Simulation summary

The reaction N2H4(g) + H* → N2H3* + H2(g) (exchange with a surface group; the molecule's H atom bonds to the surface group's H atom, and the rest of the molecule stays on the surface) at a surface Ga atom on otherwise clean GaN(11-20) surface (simulation cell of area 1.14 nm²) was studied in r2SCAN+rVV10, where its change in the cell's outward dipole (at the transition state, from the surface before the step) equals 0.35 e Å and its change in the cell's outward dipole (after the step, with any gaseous product gone, from the surface before the step) equals 0.23 e Å.
an O vacancy close to the SiO2/GaN interface for the two polar orientations of GaN (1.1 Å into the amorphous SiO2 from interface 2, the N face, (000-1), of GaN against SiO2, total charge 0, reaction: Si-Si + H2O → Si-OH + H-Si) was studied in r²SCAN (remark: one path at one site in one model; an end point may not be fully relaxed; the path dips below its end; only H's modes are counted; not checked against measurements), where its zero-point correction to the forward barrier (with hydrogen) equals -0.159 eV, its zero-point correction to the forward barrier (with deuterium) equals -0.112 eV, its zero-point correction to the reverse barrier (with hydrogen) equals -0.106 eV, its zero-point correction to the reverse barrier (with deuterium) equals -0.075 eV, its zero-point correction to the reaction energy (with hydrogen) equals -0.053 eV and its zero-point correction to the reaction energy (with deuterium) equals -0.037 eV.
Within r²SCAN, polar orthorhombic (Pca21) Hf0.25Zr0.75O2 with Si on 6.25% of the cation sites (stress-free, one quasi-random Zr23Hf7Si2O64 cell, lowest unconstrained path found for polarization reversal in 32 formula units) (remark: not checked against measurements; a more distorted form of the stress-free polar phase is lower; the path passes a structure below both polar states) is found to have a switching barrier of 1.9 meV per formula unit.
Within HSE06-D3//r2SCAN+rVV10, CoCp2 adsorbed on Si0.5Ge0.5(100), with OH on each dimer's Si and H on its Ge, on alternate sides of the row (undissociated, 0.82 molecules/nm²) (remark: not checked against measurements; one random arrangement of the alloy) is found to have an adsorption energy (negative if bound) of -0.79 eV.
Within r²SCAN, dissolved Sn in Zr in P63/mmc (remark: this method missed its lab check on differences between solutes) is found to have an equilibrium activation energy of diffusion by vacancies, from its most stable site of 3.13 eV.
Within binary-encounter-Bethe (BEB) theory on Hartree-Fock orbitals with an ωB97M-V threshold, gaseous Nb(O)Et3 (name: triethyloxoniobium) (remark: not checked against measurements) is found to have a peak total electron-impact ionization cross section of 22.7 Å² and an electron energy at the peak of the ionization cross section of 76 eV.
H on P's site in Ga3AlP4 in P-43m (an ordered alloy) was studied in r2SCAN with HSE06 band edges, where its transition level above valence band (+2/0) equals 0.87 eV and its transition level below conduction band (+2/0) equals 1.41 eV.
Within r²SCAN, an In atom (neighbours O at 2.01, 2.13, 2.14, 2.18 and 2.53 Å; nearest metal Ga at 3.06 Å; 3.88 Å from the defect) at an O vacancy (charge +2; the missing O was bonded to 2 In and 2 Ga; nearest metals In at 2.0 Å, Ga at 2.3 Å, Ga at 2.4 Å, In at 2.5 Å and In at 3.5 Å) in amorphous indium gallium oxide with an atomic In:Ga ratio of 1:2 (remark: not checked against measurements; a learned potential made the glass; without the cell's charged background, about 0.2 eV higher per unit of positive charge; with the core hole its sign may differ) is found to have an initial-state In 1s binding-energy shift (relative to its element's mean in the defect-free film) of 0.29 eV and an initial-state In 1s binding-energy shift (relative to the same atom without the defect) of 0.32 eV.